Relaxed structures from a DFT study of these cases:
- a C vacancy with 2 N in place of 2 Si beside it near the interface of SiO2 on the polar faces of 4H-SiC
- a C vacancy near the interface of SiO2 on the polar faces of 4H-SiC

They can include metastable forms and reference structures, such as a clean host or a free molecule. Learned potentials proposed many of the starting structures, and made any amorphous part.

A periodic cell (C90H8N2O63Si118, charge +3, net moment 1 μB), relaxed in r2SCAN:
281
Lattice="11.0972 0 0 -0.4268 11.089 0 -0.8096 0.6209 25.9901" pbc="T T T"
C 4.046 4.633 0.512
C 3.156 7.628 0.631
C 4.92 1.632 0.659
C 0.958 5.302 0.737
C 6.142 6.863 0.713
C 8.26 9.031 0.711
C 10.835 0.116 0.77
C 7.945 1.042 0.751
C 1.872 2.384 0.774
C 9.997 3.05 0.796
C 7.018 3.89 0.794
C 9.171 6.069 0.827
C 0.169 8.291 0.818
C 5.29 9.816 0.798
C 2.304 10.563 0.769
Si 3.615 2.899 1.233
Si 2.742 5.855 1.166
Si 5.721 5.131 1.295
Si 4.861 8.085 1.335
Si 1.884 8.821 1.343
Si 7.019 10.323 1.274
Si 1.444 0.662 1.38
Si 6.58 2.175 1.354
Si 0.589 3.58 1.385
Si 8.724 4.317 1.394
Si -0.238 6.587 1.44
Si 7.838 7.323 1.353
Si 9.967 9.503 1.377
Si 4.02 11.044 1.366
Si 9.619 1.366 1.501
C 2.741 5.847 3.141
C 3.609 2.9 3.18
C 5.716 5.112 3.214
C 4.864 8.074 3.237
C 1.894 8.808 3.247
C 7.019 10.313 3.212
C 1.455 0.669 3.274
C 6.582 2.153 3.257
C 0.604 3.609 3.279
C 8.721 4.355 3.282
C -0.233 6.571 3.305
C 7.861 7.321 3.25
C 9.986 9.524 3.273
C 4.024 11.038 3.261
C 9.587 1.389 3.352
Si 5.3 3.389 3.847
Si 2.327 4.13 3.815
Si 4.439 6.342 3.83
Si 6.578 8.574 3.841
Si 6.159 0.433 3.868
Si 3.17 1.181 3.853
Si 0.198 1.893 3.926
Si 8.283 2.632 3.899
Si 10.43 4.844 3.896
Si 7.426 5.595 3.857
Si 1.486 7.076 3.852
Si 9.569 7.805 3.887
Si 3.594 9.311 3.87
Si 0.606 10.026 3.88
Si 8.71 10.75 3.905
C 2.328 4.133 5.742
C 6.159 0.426 5.792
C 3.171 1.179 5.775
C 0.192 1.89 5.821
C 8.282 2.63 5.809
C 5.307 3.383 5.777
C 10.426 4.848 5.796
C 7.433 5.596 5.769
C 4.45 6.346 5.763
C 1.485 7.08 5.765
C 9.574 7.807 5.783
C 6.577 8.57 5.761
C 3.598 9.315 5.79
C 0.61 10.028 5.792
C 8.705 10.752 5.806
Si 1.478 0.658 6.409
Si 9.569 1.388 6.396
Si 6.573 2.14 6.402
Si 3.596 2.902 6.368
Si 0.628 3.627 6.377
Si 8.71 4.361 6.383
Si 5.73 5.112 6.372
Si 2.75 5.849 6.379
Si -0.226 6.582 6.369
Si 7.856 7.332 6.361
Si 4.875 8.077 6.384
Si 1.897 8.805 6.398
Si 9.998 9.528 6.399
Si 6.996 10.278 6.415
Si 4.023 11.045 6.39
C 1.493 0.654 8.331
C 9.57 1.382 8.285
C 3.586 2.918 8.28
C 0.632 3.627 8.268
C 8.715 4.353 8.311
C 5.737 5.108 8.303
C 2.748 5.852 8.29
C -0.219 6.584 8.26
C 7.854 7.335 8.252
C 4.874 8.085 8.307
C 1.906 8.809 8.316
C 9.998 9.531 8.297
C 6.984 10.282 8.347
C 4.027 11.068 8.331
C 6.573 2.118 8.379
Si 10.04 3.094 8.85
Si 9.158 6.128 8.829
Si 1.894 2.4 8.911
Si 6.992 3.844 8.862
Si 4.017 4.632 8.908
Si 1.044 5.346 8.909
Si 6.162 6.851 8.894
Si 3.176 7.564 8.926
Si 0.191 8.305 8.903
Si 8.283 9.043 8.909
Si -0.656 11.252 8.909
Si 7.894 0.892 8.968
Si 4.826 1.711 8.957
Si 5.254 9.82 8.955
Si 2.372 10.518 8.953
C 10.053 3.056 10.718
C 9.154 6.124 10.683
N 8.053 0.779 10.76
C 1.928 2.39 10.815
C 4.037 4.617 10.815
C 1.044 5.328 10.829
C 6.168 6.844 10.799
C 3.187 7.547 10.843
C 0.189 8.301 10.803
C 8.249 9.045 10.808
C -0.604 11.247 10.803
C 6.951 3.722 10.867
C 5.133 9.895 10.931
C 2.544 10.494 10.92
Si 8.834 4.364 11.13
Si 1.54 0.658 11.422
Si 9.61 1.377 11.431
Si 3.647 2.871 11.393
Si 5.696 5.157 11.443
Si -0.249 6.56 11.415
Si 7.88 7.308 11.411
Si 10.001 9.541 11.407
Si 7.005 10.331 11.426
Si 0.623 3.603 11.466
Si 2.747 5.827 11.474
Si 4.87 8.049 11.503
Si 1.898 8.752 11.458
N 3.92 10.611 11.595
C 6.71 2.765 11.789
C 8.767 4.385 12.843
C 6.608 2.279 13.066
C 4.003 10.929 13.1
C 1.466 0.663 13.244
C 5.81 5.12 13.284
C -0.283 6.548 13.313
C 7.899 7.289 13.298
C 1.865 8.781 13.314
C 10.004 9.567 13.268
C 7.035 10.326 13.291
C 9.581 1.458 13.415
C 3.613 2.879 13.401
C 0.572 3.625 13.4
C 2.788 5.852 13.377
C 4.921 8.061 13.422
Si 6.141 0.438 13.756
Si 7.647 5.472 13.827
Si 3.155 1.104 13.867
Si 8.461 2.935 13.889
Si 5.3 3.476 13.936
Si 10.232 4.824 13.883
Si 1.414 7.06 13.936
Si 9.595 7.832 13.868
Si 0.601 10.04 13.9
Si 8.737 10.795 13.945
Si 0.257 1.878 14.003
Si 2.25 4.18 14.041
Si 4.544 6.315 13.965
Si 6.665 8.55 13.974
Si 3.534 9.164 14.043
C 8.736 4.435 15.172
O 5.973 0.674 15.348
H 1.24 7.134 15.378
O 3.038 0.867 15.488
O 5.559 3.613 15.542
O 9.54 7.963 15.488
O 0.638 10.21 15.533
O 0.554 1.694 15.614
O 2.003 4.443 15.645
O 4.822 6.155 15.569
O 7.003 8.607 15.586
O 3.331 8.939 15.648
O 8.727 10.549 15.56
Si 1.574 0.533 16.204
Si 8.506 9.041 16.151
H 8.703 4.419 16.258
Si 5.213 4.889 16.526
Si 6.208 0.79 16.988
O 2.461 6.712 17.046
Si 2.411 5.098 17.094
Si 3.064 8.219 17.122
O 7.533 1.696 17.191
O 3.893 4.511 17.36
O 6.303 5.261 17.635
O 5.985 10.379 17.58
O 4.93 1.531 17.658
O 8.814 8.997 17.7
O 4.521 8.148 17.779
O 1.281 11.505 17.801
O 10.017 1.501 17.95
O 2.04 9.071 18.027
O 1.51 4.567 18.314
Si 8.586 2.116 18.364
H -0.326 1.782 18.48
O 8.696 3.745 18.466
Si 5.596 9.092 18.521
O 8.954 6.467 18.622
Si 8.42 7.978 18.902
O 6.806 8.098 18.913
Si 1.486 10.307 18.93
Si 4.577 2.231 19.098
O 3.008 2.6 19.226
Si 5.909 5.05 19.251
O 5.5 3.501 19.39
Si 8.72 5.064 19.428
Si 1.898 3.687 19.644
O 0.061 10.056 19.632
O 8.044 1.452 19.744
H 4.855 5.96 19.687
O 4.96 9.637 19.878
O 0.529 2.947 20.132
O 7.261 5.247 20.109
O 2.548 10.62 20.121
O 4.976 1.17 20.228
O 9.073 8.546 20.246
O 9.841 4.844 20.559
Si 4.099 10.769 20.622
Si 10.082 9.685 20.796
O 2.424 4.633 20.867
Si 8.612 1.153 21.236
Si -0.518 3.571 21.246
O 9.197 10.968 21.235
O 9.504 2.452 21.651
O 1.04 6.683 21.753
O -0.234 9.027 22.052
O 7.328 0.933 22.208
Si 1.635 5.23 22.169
O 4.532 10.653 22.173
O 0.4 4.179 22.45
Si 0.189 7.639 22.75
Si 5.605 11.507 23.06
O 9.961 6.799 23.209
O 2.51 5.473 23.509
O 5.181 1.535 23.826
O 1.14 7.925 24.038
O 8.817 4.47 24.114
O 4.136 3.699 24.246
O 9.736 2.035 24.311
O 5.061 5.995 24.32
O 3.93 8.197 24.278
O 6.674 8.236 24.297
O 2.381 10.132 24.345
O 8.696 10.375 24.342
O 6.142 10.64 24.302
O -0.017 11.243 24.343
O 2.594 1.606 24.389
Si 9.581 5.886 24.479
Si 3.668 5.169 24.606
Si 4.063 2.199 24.754
Si 5.308 7.516 24.825
Si 2.432 8.573 24.762
Si 7.303 9.668 24.838
Si 1.483 11.33 24.908
Si 9.613 11.632 24.886
Si 8.777 3.126 25.048
O 7.423 2.143 25.344
O -0.103 5.663 25.298
O 8.549 6.776 25.373
H 0.982 3.017 25.668
H 6.237 4.497 25.688
H -0.659 8.863 25.711
H 4.449 10.449 25.694

A periodic cell (C90H8N2O63Si118, charge +4), relaxed in r2SCAN:
281
Lattice="11.0972 0 0 -0.4268 11.089 0 -0.8096 0.6209 25.9901" pbc="T T T"
C 4.056 4.632 0.512
C 4.927 1.629 0.65
C 3.165 7.626 0.632
C 7.954 1.039 0.743
C 0.965 5.301 0.735
C 6.152 6.863 0.709
C 8.27 9.026 0.707
C 10.843 0.112 0.766
C 1.878 2.381 0.767
C 10.004 3.048 0.794
C 7.026 3.89 0.788
C 9.179 6.068 0.825
C 0.177 8.289 0.816
C 5.298 9.813 0.792
C 2.31 10.56 0.763
Si 3.622 2.896 1.216
Si 2.75 5.854 1.157
Si 6.588 2.173 1.336
Si 5.731 5.132 1.284
Si 7.846 7.322 1.347
Si 4.871 8.081 1.326
Si 1.891 8.818 1.334
Si 7.029 10.319 1.256
Si 4.025 11.04 1.349
Si 1.449 0.658 1.368
Si 0.595 3.577 1.375
Si 8.733 4.317 1.383
Si -0.23 6.586 1.436
Si 9.975 9.501 1.37
Si 9.629 1.362 1.49
C 2.748 5.846 3.143
C 6.589 2.152 3.247
C 3.613 2.897 3.172
C 5.724 5.114 3.209
C 4.873 8.07 3.235
C 1.897 8.805 3.244
C 7.028 10.309 3.203
C 1.458 0.666 3.27
C 9.595 1.386 3.346
C 0.61 3.606 3.278
C 8.729 4.359 3.276
C -0.225 6.572 3.306
C 7.868 7.321 3.253
C 9.992 9.522 3.274
C 4.027 11.033 3.252
Si 6.167 0.425 3.836
Si 3.172 1.176 3.831
Si 5.304 3.392 3.819
Si 2.332 4.129 3.801
Si 4.446 6.34 3.825
Si 1.492 7.073 3.849
Si 6.585 8.574 3.836
Si 0.203 1.892 3.919
Si 8.297 2.635 3.873
Si 10.439 4.845 3.889
Si 7.433 5.596 3.852
Si 9.576 7.804 3.885
Si 3.598 9.301 3.851
Si 0.611 10.024 3.875
Si 8.716 10.749 3.896
C 2.33 4.133 5.743
C 6.161 0.419 5.763
C 3.17 1.172 5.765
C 0.192 1.891 5.827
C 8.3 2.637 5.787
C 5.309 3.385 5.755
C 10.436 4.849 5.792
C 7.439 5.598 5.772
C 4.458 6.342 5.768
C 1.491 7.075 5.77
C 9.578 7.807 5.788
C 6.582 8.575 5.769
C 3.598 9.294 5.779
C 0.612 10.026 5.796
C 8.709 10.756 5.809
Si 6.59 2.145 6.306
Si 3.595 2.902 6.316
Si 4.021 11.017 6.323
Si 1.472 0.655 6.408
Si 9.568 1.391 6.388
Si 0.63 3.628 6.376
Si 8.724 4.369 6.376
Si 5.738 5.11 6.374
Si 2.759 5.85 6.383
Si -0.22 6.581 6.371
Si 7.861 7.335 6.366
Si 4.883 8.071 6.387
Si 1.896 8.798 6.4
Si 10 9.528 6.4
Si 7.002 10.286 6.404
C 1.479 0.656 8.341
C 9.555 1.396 8.309
C 6.582 2.132 8.279
C 3.594 2.9 8.291
C 0.646 3.627 8.277
C 8.729 4.357 8.295
C 5.746 5.094 8.315
C 2.76 5.838 8.304
C -0.215 6.585 8.268
C 7.853 7.346 8.26
C 4.88 8.08 8.316
C 1.905 8.804 8.322
C 9.994 9.538 8.306
C 4.018 11.024 8.298
C 6.981 10.309 8.375
Si 4.864 1.656 8.58
Si 9.158 6.134 8.834
Si 7.855 0.948 8.912
Si 1.894 2.392 8.917
Si 10.049 3.113 8.855
Si 7.017 3.833 8.88
Si 4.034 4.618 8.918
Si 1.049 5.351 8.918
Si 6.165 6.841 8.91
Si 3.18 7.561 8.937
Si 0.187 8.306 8.915
Si 8.278 9.058 8.918
Si -0.675 11.256 8.919
Si 5.259 9.806 8.975
Si 2.347 10.516 8.966
C 10.067 3.087 10.73
C 9.14 6.141 10.691
C 1.924 2.385 10.831
C 6.986 3.604 10.813
C 4.058 4.575 10.835
C 1.046 5.339 10.844
C 6.163 6.806 10.807
C 0.17 8.312 10.813
C 8.21 9.12 10.817
C -0.674 11.272 10.817
N 7.786 1.134 10.934
C 3.186 7.544 10.853
C 5.108 9.901 10.944
C 2.499 10.491 10.917
Si 8.795 4.369 11.125
Si 1.515 0.645 11.444
Si 5.787 5.05 11.432
Si -0.265 6.573 11.431
Si 7.853 7.323 11.425
Si 9.978 9.549 11.43
Si 9.648 1.459 11.517
Si 0.597 3.639 11.5
Si 2.74 5.852 11.506
Si 4.875 8.037 11.521
Si 1.891 8.768 11.469
Si 6.906 10.328 11.502
C 7.011 2.32 11.57
Si 3.394 3.081 11.629
N 3.923 10.742 11.575
C 8.749 4.361 12.84
C 6.628 2.165 13.005
C 3.998 10.917 13.143
C 1.461 0.661 13.266
C 5.826 5.085 13.265
C -0.292 6.537 13.328
C 7.894 7.277 13.308
C 1.86 8.772 13.323
C 9.999 9.561 13.282
C 7.022 10.291 13.335
C 9.586 1.455 13.45
C 0.559 3.621 13.428
C 2.78 5.845 13.4
C 4.92 8.034 13.435
C 3.594 2.888 13.459
Si 6.145 0.432 13.794
Si 7.634 5.455 13.827
Si 3.165 1.077 13.894
Si 8.418 2.911 13.889
Si 5.386 3.408 13.871
Si 10.203 4.815 13.897
Si 9.587 7.822 13.886
Si 0.601 10.025 13.916
Si 0.259 1.869 14.042
Si 4.559 6.281 13.963
Si 1.407 7.064 13.96
Si 6.658 8.521 14.008
Si 3.541 9.168 14.047
Si 8.729 10.774 13.967
Si 2.215 4.207 14.108
C 8.708 4.418 15.174
O 5.966 0.656 15.383
H 1.236 7.128 15.403
O 3.036 0.869 15.51
O 5.604 3.546 15.489
O 9.539 7.959 15.501
O 0.64 10.2 15.544
O 4.851 6.09 15.553
O 7.006 8.586 15.613
O 3.327 8.926 15.648
O 8.725 10.54 15.578
O 0.547 1.675 15.662
O 1.934 4.454 15.689
Si 1.596 0.502 16.237
Si 8.505 9.032 16.182
H 8.665 4.406 16.26
Si 5.234 4.803 16.492
Si 6.193 0.787 17.023
Si 2.432 5.084 17.134
O 2.514 6.692 17.053
Si 3.09 8.211 17.134
O 7.473 1.754 17.218
H -0.529 1.962 17.345
O 3.897 4.425 17.3
O 6.315 5.186 17.602
O 6.024 10.383 17.611
O 4.889 1.485 17.685
O 8.832 8.993 17.723
O 4.556 8.155 17.764
O 1.307 11.477 17.82
O 10.005 1.482 17.956
O 2.06 9.05 18.041
Si 8.586 2.125 18.36
O 1.545 4.57 18.363
O 8.729 3.752 18.452
Si 5.62 9.088 18.537
O 8.975 6.467 18.635
Si 8.436 7.973 18.928
O 6.822 8.085 18.923
Si 1.499 10.28 18.955
Si 4.57 2.203 19.125
Si 5.918 5.013 19.223
O 3.009 2.585 19.267
O 5.51 3.467 19.388
Si 8.735 5.061 19.432
H 4.855 5.929 19.624
O 0.072 10.015 19.637
O 8.098 1.424 19.732
Si 1.906 3.673 19.696
O 4.968 9.617 19.891
O 7.262 5.231 20.086
O 2.557 10.593 20.147
O 0.544 2.958 20.193
O 4.984 1.148 20.256
O 9.074 8.546 20.275
O 9.836 4.845 20.579
Si 4.108 10.744 20.642
Si -1.002 9.683 20.811
O 2.447 4.624 20.911
Si 8.64 1.15 21.239
Si -0.517 3.577 21.274
O 9.228 10.971 21.26
O 9.496 2.463 21.677
O 1.054 6.688 21.763
O -0.219 9.034 22.071
O 7.342 0.919 22.197
Si 1.636 5.232 22.19
O 4.549 10.625 22.192
O 0.387 4.203 22.486
Si 0.197 7.641 22.755
Si 5.623 11.5 23.055
O 9.967 6.804 23.211
O 2.508 5.486 23.534
O 5.194 1.534 23.815
O 8.815 4.474 24.118
O 1.139 7.922 24.054
O 4.143 3.699 24.243
O 9.747 2.035 24.314
O 5.076 5.991 24.324
O 3.938 8.191 24.278
O 6.683 8.236 24.291
O 2.394 10.129 24.345
O 8.711 10.368 24.341
O 6.159 10.65 24.313
O -0.008 11.241 24.338
O 2.603 1.604 24.383
Si 9.587 5.887 24.474
Si 3.679 5.17 24.602
Si 4.074 2.196 24.736
Si 5.319 7.515 24.816
Si 2.439 8.568 24.757
Si 7.316 9.665 24.829
Si 1.493 11.327 24.896
Si 9.623 11.629 24.875
Si 8.783 3.126 25.04
O 7.429 2.144 25.34
O -0.1 5.654 25.302
O 8.562 6.783 25.374
H 0.985 3.014 25.661
H 6.246 4.501 25.682
H -0.654 8.86 25.709
H 4.457 10.442 25.688

A periodic cell (C90H8N2O63Si118, charge +2), relaxed in r2SCAN:
281
Lattice="11.0972 0 0 -0.4268 11.089 0 -0.8096 0.6209 25.9901" pbc="T T T"
C 4.043 4.647 0.516
C 3.152 7.643 0.642
C 4.919 1.643 0.66
C 0.953 5.316 0.745
C 6.137 6.879 0.722
C 8.256 9.046 0.721
C 10.831 0.13 0.78
C 7.94 1.057 0.759
C 1.866 2.397 0.777
C 9.991 3.065 0.803
C 7.012 3.905 0.801
C 9.166 6.084 0.833
C 0.165 8.307 0.826
C 5.286 9.83 0.805
C 2.299 10.578 0.776
Si 3.61 2.91 1.236
Si 2.738 5.869 1.175
Si 5.716 5.146 1.304
Si 4.857 8.1 1.348
Si 7.014 10.337 1.285
Si 1.439 0.677 1.39
Si 6.575 2.189 1.363
Si 0.584 3.592 1.393
Si 8.718 4.332 1.402
Si -0.243 6.602 1.448
Si 7.832 7.339 1.364
Si 1.879 8.836 1.354
Si 9.962 9.518 1.389
Si 4.015 11.058 1.375
Si 9.614 1.381 1.511
C 2.735 5.862 3.146
C 3.601 2.913 3.18
C 5.709 5.129 3.219
C 4.858 8.091 3.248
C 7.011 10.33 3.22
C 1.446 0.684 3.282
C 6.573 2.167 3.262
C 0.596 3.622 3.282
C 8.714 4.372 3.286
C -0.239 6.588 3.309
C 7.854 7.338 3.26
C 1.888 8.824 3.255
C 9.978 9.54 3.283
C 4.015 11.053 3.266
C 9.578 1.404 3.359
Si 2.319 4.145 3.821
Si 4.433 6.358 3.843
Si 6.148 0.447 3.879
Si 3.162 1.194 3.865
Si 0.188 1.908 3.937
Si 8.274 2.649 3.907
Si 5.29 3.405 3.852
Si 10.424 4.86 3.901
Si 7.419 5.612 3.867
Si 1.48 7.091 3.862
Si 9.563 7.821 3.899
Si 6.571 8.593 3.857
Si 3.587 9.327 3.887
Si 0.599 10.041 3.893
Si 8.701 10.767 3.918
C 2.318 4.149 5.738
C 6.143 0.441 5.794
C 3.159 1.192 5.781
C 0.176 1.906 5.832
C 8.266 2.648 5.811
C 5.291 3.402 5.769
C 10.419 4.865 5.792
C 7.427 5.615 5.773
C 4.446 6.363 5.771
C 1.478 7.096 5.769
C 9.566 7.824 5.791
C 6.57 8.593 5.779
C 3.589 9.331 5.802
C 0.599 10.042 5.8
C 8.694 10.771 5.819
Si 1.464 0.672 6.423
Si 9.549 1.41 6.406
Si 6.547 2.159 6.399
Si 3.583 2.918 6.375
Si 0.62 3.647 6.38
Si 8.707 4.38 6.389
Si 5.726 5.124 6.385
Si 2.745 5.864 6.386
Si -0.231 6.596 6.378
Si 7.849 7.35 6.377
Si 4.867 8.095 6.405
Si 1.889 8.819 6.415
Si 9.989 9.544 6.412
Si 6.983 10.308 6.431
Si 4.01 11.061 6.421
C 1.466 0.666 8.336
C 9.537 1.407 8.314
C 6.523 2.147 8.332
C 3.565 2.934 8.263
C 0.624 3.646 8.265
C 8.718 4.372 8.295
C 5.74 5.113 8.303
C 2.746 5.865 8.29
C -0.224 6.598 8.265
C 7.846 7.359 8.263
C 4.872 8.102 8.321
C 1.895 8.821 8.325
C 9.984 9.548 8.309
C 6.969 10.326 8.389
C 4.008 11.085 8.351
Si 9.152 6.143 8.835
Si 7.823 0.979 8.928
Si 1.88 2.413 8.907
Si 10.039 3.125 8.855
Si 7.005 3.838 8.887
Si 4.019 4.638 8.905
Si 1.045 5.36 8.914
Si 6.156 6.852 8.911
Si 3.173 7.576 8.94
Si 0.182 8.315 8.918
Si 8.267 9.073 8.923
Si -0.682 11.269 8.919
Si 4.783 1.742 9.021
Si 5.233 9.84 8.998
Si 2.353 10.532 8.985
C 10.078 3.091 10.722
C 9.147 6.138 10.689
C 1.919 2.386 10.806
C 7.011 3.613 10.82
C 4.064 4.591 10.801
C 1.058 5.336 10.83
C 6.175 6.797 10.803
C 3.19 7.538 10.847
C 0.169 8.302 10.811
C 8.216 9.116 10.819
C -0.67 11.267 10.813
N 7.794 1.135 10.932
C 2.491 10.467 10.927
C 5.113 9.873 10.959
Si 8.803 4.363 11.12
Si 3.67 2.828 11.325
Si 1.536 0.657 11.421
Si 5.782 5.042 11.409
Si -0.25 6.558 11.419
Si 7.86 7.316 11.418
Si 9.987 9.545 11.422
Si 9.66 1.462 11.501
Si 0.648 3.613 11.466
Si 2.78 5.813 11.467
Si 4.884 8.024 11.512
Si 1.899 8.757 11.461
Si 6.904 10.316 11.495
C 7.024 2.318 11.561
N 3.921 10.636 11.614
C 8.779 4.353 12.835
C 6.664 2.157 13.01
C 4.008 10.867 13.162
C 1.482 0.644 13.252
C 3.654 2.834 13.336
C 5.846 5.066 13.252
C -0.273 6.52 13.319
C 7.911 7.265 13.305
C 1.874 8.743 13.321
C 10.015 9.549 13.277
C 7.036 10.28 13.332
C 9.605 1.445 13.437
C 0.594 3.6 13.405
C 2.809 5.817 13.364
C 4.935 8.011 13.434
Si 6.149 0.416 13.779
Si 3.2 1.075 13.849
Si 5.389 3.377 13.826
Si 7.653 5.436 13.811
Si 8.426 2.895 13.867
Si 10.236 4.791 13.879
Si 4.575 6.254 13.939
Si 1.436 7.025 13.933
Si 9.608 7.806 13.871
Si 0.627 10.009 13.895
Si 8.745 10.766 13.948
Si 0.283 1.856 14.014
Si 2.298 4.14 14.01
Si 6.668 8.506 13.994
Si 3.556 9.15 14.043
C 8.729 4.396 15.161
O 5.984 0.633 15.378
H 1.267 7.068 15.379
O 3.05 0.899 15.483
O 5.596 3.515 15.46
O 4.851 6.064 15.543
O 9.558 7.948 15.492
O 0.676 10.184 15.529
O 2.053 4.381 15.624
O 7.02 8.578 15.607
O 8.743 10.534 15.568
O 0.535 1.646 15.653
O 3.336 8.888 15.654
Si 1.625 0.496 16.201
H 8.683 4.384 16.246
Si 8.522 9.022 16.156
Si 5.252 4.771 16.457
Si 6.194 0.773 17.003
Si 2.469 5.028 17.074
O 2.528 6.643 17.051
Si 3.089 8.168 17.118
O 7.47 1.742 17.223
H 10.472 1.762 17.152
O 3.941 4.405 17.323
O 6.343 5.148 17.571
O 6.016 10.373 17.617
O 4.892 1.474 17.673
O 8.844 8.985 17.704
O 4.547 8.134 17.785
O 1.34 11.449 17.792
O 10.009 1.456 17.941
O 2.051 8.998 18.039
Si 8.599 2.108 18.343
O 1.558 4.514 18.298
O 8.744 3.734 18.45
Si 5.623 9.069 18.529
O 8.991 6.457 18.627
Si 8.448 7.966 18.904
O 6.835 8.07 18.907
Si 1.515 10.256 18.923
Si 4.581 2.191 19.11
Si 5.929 4.992 19.183
O 3.022 2.568 19.282
O 5.527 3.447 19.389
Si 8.742 5.048 19.416
H 4.869 5.912 19.582
O 0.091 10.018 19.634
O 8.123 1.422 19.73
Si 1.907 3.664 19.658
O 5.002 9.594 19.905
O 7.266 5.223 20.061
O 2.581 10.566 20.117
O 5.003 1.13 20.236
O 0.547 2.955 20.175
O 9.088 8.541 20.253
O 9.833 4.835 20.576
Si 4.125 10.728 20.626
Si -0.991 9.677 20.796
O 2.43 4.639 20.869
Si 8.649 1.143 21.238
Si -0.509 3.569 21.261
O 9.231 10.959 21.256
O 9.514 2.45 21.68
O 1.048 6.687 21.762
O -0.219 9.027 22.064
O 7.344 0.922 22.192
Si 1.641 5.23 22.17
O 4.549 10.632 22.185
O 0.398 4.195 22.471
Si 0.196 7.639 22.759
Si 5.617 11.512 23.052
O 9.963 6.807 23.215
O 2.518 5.476 23.512
O 5.183 1.546 23.806
O 8.808 4.484 24.124
O 1.142 7.923 24.052
O 9.729 2.049 24.326
O 4.15 3.71 24.256
O 5.062 6.012 24.329
O 3.926 8.211 24.289
O 6.668 8.257 24.307
O 6.152 10.667 24.312
O 2.602 1.615 24.39
O 2.37 10.14 24.352
O 8.7 10.385 24.355
O -0.018 11.267 24.351
Si 9.577 5.897 24.486
Si 3.671 5.179 24.612
Si 4.074 2.207 24.752
Si 5.304 7.532 24.837
Si 2.428 8.583 24.775
Si 7.303 9.685 24.849
Si 1.482 11.345 24.916
Si 9.611 11.647 24.898
Si 8.768 3.14 25.058
O -0.108 5.673 25.307
O 7.412 2.162 25.351
O 8.546 6.792 25.378
H 0.973 3.027 25.671
H 6.231 4.511 25.696
H -0.665 8.882 25.719
H 4.446 10.461 25.701
